* TiNbCo4 [R-3m], +2.25% shear strain between [1-100] and [0001]: DFT-r2SCAN ⟨dNN⟩ 2.430 Å, smallest first-neighbour distance of niobium 2.680 Å, longest Nb–X distance (X = first-shell neighbor) 2.958 Å
* ZnHgMgTe3 [Cm]: SevenNet-0 (machine-learned potential) G_Hill 11.73 GPa, modulus of elasticity (Hill average) 31.78 GPa, highest phonon frequency at q = 0 for the cell used in the calculation 256.4 cm^-1, relative energy taking the P3m1 atomic ordering with 33% unlike-species pairs as zero 3.236 meV atom⁻¹
* HfSTe, sheet: DFT-PBE average in-plane Young's modulus Y2D 56.21 N/m
* HgZn3S3Se [Pm]: Stillinger-Weber (force field) lowest optical phonon frequency at Γ (imaginary shown as negative) 68.70 cm^-1